* GePdTi [No. 187]: HSE density of states within about 0.2 eV of the Fermi level 0.251 states/eV per atom, mean Fermi velocity 6.237 10⁵ m/s
* Pd2Pt6Si [No. 71], -1.5% [010] uniaxial strain: vdW-DF-cx density of states within about 0.2 eV of the Fermi level 1.043 states/eV per atom